Ta2Nb3VN6 (P3m1), ordering with P3m1 symmetry, 5% of pairs unlike
functional: BLYP
remark: doubtful: it includes the strain energy of another functional's geometry
energy relative to the P3m1 order with 10% unlike pairs: 0.945 meV/atom